DFT results

* tetragonal NbRh2Zn (I4/mmm, tetragonal): DFT (r2SCAN) length of lattice vector a 4.083 angstrom, lattice constant c 6.987 angstrom
* ZnGa2O4 spinel, Ir_Zn defect, sublattice concentration 1/4: hybrid DFT (HSE06) (remark: doubtful) calculated largest gap near EF 1.771 eV
* ZrSnS4 (Pmn21), sheet, 1 layer: HLE17 ionization potential 8.26 eV
* triclinic ordered GaTe0.125Se0.875 (P1, triclinic): HISS calculated largest gap near EF 2.019 eV, calculated E_LUMO − E_HOMO 2.019 eV
* orthorhombic Ba6Mg2In (Fmmm, orthorhombic), (0 1 0) surface plane, 14.9 Å thick film: DFT (PBEsol) WF 2.50 eV
* Fe4Co4PtNi (Amm2), (010) surface, 5.4 Å film: DFT (PBEsol) WF 4.82 eV
* monoclinic Ti8AlC4 (C2/m, monoclinic), neutral H_i defect, 26-atom cell, chemical potentials of the pure elements: DFT (r2SCAN) formation energy E_f -0.55 eV
* tetragonal V5Mo3 (P4/mmm, tetragonal), (1 1 0) surface plane, 10.7 Å thick film: hybrid DFT (HSE06) WF 4.77 eV
* Ir3Sn4, (10-11)-oriented film, thickness ~7 Å, Ge replacing the outermost Sn atoms: hybrid DFT (HSE06) (remark: doubtful) density of states within about 0.2 eV of the Fermi energy 0.385 states/eV per atom
* trigonal Bi5SbTe9 (P3m1, trigonal): SOGGA calculated largest gap near EF 0.302 eV, calculated E_LUMO − E_HOMO 0.302 eV
* Ru2CoAgAl4 (R-3m), neutral Al vacancy (14-fold site), 32-atom cell: r2SCAN-L density of states within about 0.4 eV of the Fermi energy 0.318 states/eV per atom
* tetragonal NiAl5 (P4/mmm, tetragonal), (1 1 0) surface plane, 9.9 Å thick film: HISS density of states within about 0.2 eV of the Fermi energy 0.330 states/eV per atom
* tetragonal K2CuNiF6 (I4/mmm, tetragonal), Pb_Cu defect, sublattice concentration 1/4: DFT (PBEsol) (remark: doubtful) length of lattice vector a 5.808 angstrom, lattice constant c 8.135 angstrom, average of the 6 shortest interatomic distances from the doping site 2.320 angstrom, atomic volume change ΔΩ/Ω0 7.780 %
* tetragonal NbNi2Al (P4/mmm, tetragonal): DFT (PBEsol) density of states within about 0.4 eV of the Fermi energy 0.680 states/eV per atom
* monoclinic Fe8Au (C2/m, monoclinic): PBEsol+DMFT maximum long-time d-shell magnetic moment in the paramagnetic phase 1.978 Bohr magnetons, largest instantaneous d-electron local moment 2.452 Bohr magnetons
* Ba6Pd2Zn, (11-20) film, about 8 Å thick (on the ordered crystal's own axes): hybrid DFT (HSE06) calculated band gap 0.00 eV
* hexagonal Mg3Y3CuZnAl (P-6, hexagonal): DFT (PBEsol) density of states within about 0.4 eV of the Fermi energy 0.768 states/eV per atom
* orthorhombic Rb2Pt3Se4 (Fmmm, orthorhombic), Ba_Rb defect, sublattice concentration 1/8: r2SCAN+SOC substitution energy -0.33 eV
* tetragonal Mg2ScZn (P4mm, tetragonal), (1 1 0) surface plane, 13.3 Å thick film: MACE-MPA-0 (machine-learned potential) surface energy γ 0.90 J m⁻²
* FeCoNi4 (Pmm2): HISS density of states within about 0.2 eV of the Fermi energy 0.315 states/eV per atom, spin polarisation near the Fermi level -37.92 %, largest atomic spin magnetic moment 3.318 Bohr magnetons
* CuCr2O4 (Fd-3m), neutral Cu-on-Cr antisite, 28-atom cell: r2SCAN+rVV10 (remark: doubtful) density of states within about 0.4 eV of the Fermi energy 0.461 states/eV per atom, spin polarisation near the Fermi level 99.17 %, net μ_spin per cell 15 Bohr magnetons, largest atomic spin magnetic moment 2.438 Bohr magnetons
* monoclinic La2AgGa10 (C2/m, monoclinic), neutral V_Ga defect (site 3 of 4), 26-atom supercell: PBEsol+D3(BJ) density of states within about 0.4 eV of the Fermi energy 0.342 states/eV per atom
* tetragonal Y2ScIn2 (P4/mbm, tetragonal), (1 0 0) surface plane, 15.6 Å thick film: DFT (r2SCAN) surface energy γ 1.41 J m⁻²
* orthorhombic NbVMo2Pt8 (Fmmm, orthorhombic): rSCAN calculated band gap 0.00 eV
* monoclinic KRb5Au2Br4 (C2/m, monoclinic): DFT (PBEsol) calculated band gap 3.33 eV
* Sc5GaTe4 (I4/m), (100) surface, 9.1 Å film: r2SCAN+SOC (remark: doubtful: it includes the strain energy of another functional's geometry) surface energy γ 0.87 J m⁻²
* Mg2Cd5Te7 (R3m), Sb substituting for Te (site 6 of 7), 1 in 21: DD-r2SCANH (remark: doubtful) calculated largest gap near EF 1.496 eV, net μ_spin per cell 0.000 Bohr magnetons, largest atomic spin magnetic moment 0.000 Bohr magnetons
* monoclinic ordered In2S1.5Se1.5 (Pm, monoclinic), freestanding sheet, 1 monolayer: sX-LDA (remark: doubtful) ionization potential 5.56 eV
* monoclinic HfSn2S4Se2 (C2/m, monoclinic), freestanding sheet, 2-layer-thick film: r2SCAN+D3(BJ) harmonic mean of the directional hole effective masses 0.254 m₀
* rhombohedral Sr4IrO6 (R-3c, rhombohedral), Cl_O defect, dopant: Cl, 8.33%: HSEsol (remark: doubtful: the cells may differ in a second way, such as a distortion that only some of them made, so their differences needn't come from the stated change) calculated E_LUMO − E_HOMO 1.267 eV
* CrIr5 (Amm2): PET-OMat-S (machine-learned potential) min. optical phonon freq. at Γ (imag. as negative) 67.77 cm-1
* monoclinic SrB2S4 (Cc, monoclinic), Cl_S defect (site 2 of 4), sublattice concentration 1/24: DFT (r2SCAN) net μ_spin per cell 1 Bohr magnetons, largest atomic spin magnetic moment 0.264 Bohr magnetons